Calculated properties

## Pd₃AgAuSn [Pm, monoclinic]
AM05 results
remark: doubtful: it includes the strain energy of another functional's geometry
energy of mixing from Pd3Ag2Sn and Pd3Au2Sn in the Cmmm structure: -5.346 meV/atom